Simulation summary

Q: What does r2SCAN with HSE06 band edges + a polaron self-interaction correction give for hafnium-site lithium (LiHf) in monoclinic HfO<sub>2</sub> (remark: a charge may not be stable; the host's gap may be too narrow; the carriers probably lie mostly on the host's atoms)?
A: The triple acceptor level (-2/-3) above E<sub>v</sub> is 1.60 eV and the triple acceptor level (-2/-3) below E<sub>c</sub> is 4.09 eV.

Task: estimate the G₀W₀@r2SCAN + r2SCAN+rVV10 relaxation energies result for boron-site iridium (IrB) in h-BN (remark: spin-orbit coupling matters here, and is left out; a lower state may be missing; less sure for a partly filled d or f shell; an unsure finite-size correction; the host's gap may be too narrow; not converged with the cell's size; not checked against measurements).
Answer: triple acceptor level (-2/-3) above E<sub>v</sub> 5.62 eV

Task: estimate the rev-vdW-DF2 result for interstitial Pd inside the layer in free-standing monolayer 2H-WSe2 (remark: the same atoms are lower as another defect; such values missed their lab check).
Answer: acceptor level (0/-1) above E<sub>v</sub> 1.43 eV, acceptor level (0/-1) below E<sub>c</sub> 0.17 eV, absolute (0/-1) transition level (vacuum level = 0) -3.89 eV, double acceptor level (-1/-2) above E<sub>v</sub> 1.41 eV, double acceptor level (-1/-2) below E<sub>c</sub> 0.19 eV and absolute (-1/-2) transition level (vacuum level = 0) -3.91 eV

Q: What does HSE06 + a hydrogenic model with r2SCAN's band mass give for carbon-site nitrogen (NC) in 3C-SiC in F-43m (remark: this method missed its lab check)?
A: The donor level (+1/0) above E<sub>v</sub> is 2.19 eV and the donor level (+1/0) below E<sub>c</sub> is 0.04 eV.
Measurements on SiC (3C, F-43m) find a defect level below the conduction band of 0.05 eV (for N, donor) and a defect level below the conduction band of 50 meV (for N, 300 K, donor, shallowest reported).

Task: estimate the HISS result for interstitial manganese (Mn<sub>i</sub>) in zinc blende SiGe (an ordered alloy, net spin 5 μB at charge +2 and 4 μB at charge +1) (remark: this method missed its lab check).
Answer: double donor level (+2/+1) above E<sub>v</sub> 0.56 eV and double donor level (+2/+1) below E<sub>c</sub> 0.79 eV

Task: estimate the DFT-HSE06 result for interstitial gold (Au<sub>i</sub>) in polar orthorhombic ZrO<sub>2</sub> (remark: a lower state may be missing; spin-orbit coupling matters here, and is left out; the carriers may be the host's own; less sure for a partly filled d or f shell; the host's gap may be too narrow; the guest may have taken a host atom's site; this method missed its lab check).
Answer: transition level (+1/-1) above E<sub>v</sub> 3.41 eV and transition level (+1/-1) below E<sub>c</sub> 2.12 eV

Q: What does G₀W₀@r2SCAN + r2SCAN relaxation energies give for interstitial B in HfZrO4 in P-1 (an ordered alloy) (remark: a lower state may be missing; a charge may not be stable; the host's gap may be too narrow; not converged with the cell's size; not checked against measurements)?
A: The donor level (+1/0) above E<sub>v</sub> is 5.04 eV and the acceptor level (0/-1) above E<sub>v</sub> is 4.84 eV.

Q: What does r2SCAN with HSE06 band edges + a polaron self-interaction correction give for gallium-site sodium (NaGa) in monoclinic Ga<sub>2</sub>O<sub>3</sub> (on the 4i site with 6 O neighbours at a mean 1.99 Å) (remark: the host's gap may be too narrow; the carriers probably lie mostly on the host's atoms)?
A: The double acceptor level (-1/-2) above E<sub>v</sub> is 1.90 eV and the double acceptor level (-1/-2) below E<sub>c</sub> is 2.30 eV.